Task: estimate the hybrid DFT (HSE06) result for a near-interface Ga dangling bond (three N neighbours) with an extra O, Al2O3 on Al0.25Ga0.75N(0001) (distance from interface 1 0.8 Å, within Al0.25Ga0.75N, (0001) Ga-face in contact with Al2O3) (remark: one site in one model; the site was built around H, so may be tight; a lower structure may be missing; the passivant also bonds to other atoms; not checked against measurements).
Answer: binding energy of O relative to a free O atom (positive if bound), charge state +1 before and after binding 1.94 eV, binding energy of O relative to a free O atom (positive if bound), charge state 0 before and after binding 4.06 eV, binding energy of O relative to a free O atom (positive if bound), charge state -1 before and after binding 6.45 eV, binding energy (BE) relative to gas-phase atomic O (EF − E_VBM = 0 in Al0.25Ga0.75N, positive means bound) 1.94 eV, Eb vs. free O atom (EF = Ev + Eg/2 in Al0.25Ga0.75N, > 0 if bound) 3.75 eV and oxygen binding energy referenced to the isolated atom in the n-type limit (Fermi energy at the CBM of Al0.25Ga0.75N, positive if favorable) 6.45 eV

Task: estimate the DFT (r2SCAN) result for an As dangling bond (backed by one Al, one Ga and one In) with added O near the interface of Al2O3 on As-terminated In0.5Ga0.5As(001) (0.8 Å into the In0.5Ga0.5As from interface 2, the lower As-terminated (001) face of In0.5Ga0.5As against Al2O3) (remark: one site in one model; the defect moves or rebonds away from this site; the site was built around H, so may be tight; a lower structure may be missing; the passivant also bonds to other atoms; not checked against measurements).
Answer: binding energy of O relative to a free O atom (positive if bound), charge state +1 before and after binding 6.10 eV, binding energy (BE) relative to gas-phase atomic O (EF − E_VBM = 0 in In0.5Ga0.5As, positive means bound) 6.10 eV and Eb vs. free O atom (EF = Ev + Eg/2 in In0.5Ga0.5As, > 0 if bound) 6.10 eV

Task: estimate the hybrid DFT (HSE06) result for a P vacancy with added O near the interface of Al2O3 on In-terminated InP(001) (2.0 Å into the InP from interface 1, the upper cation-terminated (001) face of InP against Al2O3) (remark: one site in one model; includes a wider rearrangement of the stack; not checked against measurements).
Answer: binding energy of O relative to a free O atom (positive if bound), charge state +1 before and after binding 5.32 eV, binding energy of O relative to a free O atom (positive if bound), charge state 0 before and after binding 5.20 eV, binding energy of O relative to a free O atom (positive if bound), charge state -1 before and after binding 5.67 eV, binding energy (BE) relative to gas-phase atomic O (EF − E_VBM = 0 in InP, positive means bound) 5.32 eV, Eb vs. free O atom (EF = Ev + Eg/2 in InP, > 0 if bound) 5.32 eV and oxygen binding energy referenced to the isolated atom in the n-type limit (Fermi energy at the CBM of InP, positive if favorable) 5.67 eV

Q: What does hybrid DFT (HSE06) give for a regular Si–Si bond with a single additional O atom, near the SiO2/Si-strained Si0.75Ge0.25(001) interface (Si0.75Ge0.25 side of interface 1, d = 1.6 Å) (remark: one site in one model; not checked against measurements)?
A: The binding energy of O relative to a free O atom (positive if bound), charge state 0 before and after binding is 7.01 eV, the binding energy (BE) relative to gas-phase atomic O (EF − E_VBM = 0 in Si0.75Ge0.25, positive means bound) is 7.01 eV, the Eb vs. free O atom (EF = Ev + Eg/2 in Si0.75Ge0.25, > 0 if bound) is 7.01 eV and the oxygen binding energy referenced to the isolated atom in the n-type limit (Fermi energy at the CBM of Si0.75Ge0.25, positive if favorable) is 7.01 eV.